Calculated properties

[PET-OMAD-S (machine-learned potential)] TiHfNbC3 [Imm2, No. 44]: bulk modulus = 261 GPa
[SevenNet-l3i5 (machine-learned potential)] MnSc2O [R3m] (remark: doubtful: it relaxed to a cell whose proportions differ from the given one's by over 8%; without LO-TO splitting): highest optical phonon frequency at Γ = 349 cm^-1
[PBEsol] Ca2AgCuS4 [C2/m, No. 12]: bulk modulus = 56 GPa
[r²SCAN] CaPdF6 [Fm-3m, No. 225], (111) plane strained biaxially by +3%: energy relative to the unstrained structure = 4.116 meV atom⁻¹, mean in-plane stress σ_∥ (positive = tensile) = 1.256 GPa
[r2SCAN+D3(BJ)-ATM] SrGaAlTe4 [P4/nbm, No. 125] (remark: doubtful): average high-frequency dielectric constant = 7.216, polarization-averaged long-wavelength refractive index = 2.686
[PBEsol] SrAuZn3 [Fmm2, No. 42]: density of states within about 0.4 eV of the Fermi energy = 0.483 states/eV per atom
[HSE06] V3W5 [Im-3m, No. 229], (110) plane strained biaxially by -1.5%: calculated E_gap = 0.00 eV
[r²SCAN] AuAgCl6 [R-3, No. 148], -1.5% (0001) biaxial strain, out-of-plane dimension fixed: minimum optical phonon frequency ω_min at the Γ point (imaginary modes negative) = 72.54 cm^-1
[PET-OMat-S+D3(BJ) (machine-learned potential)] Na4BaP2 [R-3m] (remark: without LO-TO splitting): highest optical phonon frequency at Γ = 256 cm^-1
[N12] MgZn4Se3Te2 [R3m]: m_h* (harmonic average over directions) = 0.322 mₑ
[LDA] InNbO4 [P21212]: formation energy from the elements = -2.46 eV per atom
[PBEsol] K6Au2IBr3 [C2] (remark: without LO-TO splitting): highest optical phonon frequency at Γ = 138 cm^-1
[PBEsol] YZr3N4 [Pm-3m, No. 221]: density of states within about 0.2 eV of the Fermi energy = 0.281 states/eV per atom
[r2SCAN+D3(BJ)] ScSbSe3 [P2_1/m, No. 11], ε = +2% along [100], all other strain components zero: energy relative to the unstrained structure = 2.647 meV atom⁻¹, uniaxial normal stress (compression negative) = 1.558 GPa
[HSE03] CuBrCl [P21/m] (remark: doubtful): maximum atom-resolved spin moment = 0.593 μ_B
[r2SCAN0] In2Ga3As2Sb3 [R3m], +0.5% biaxial strain in the (10-10) plane: V/N = 28.4 A^3/atom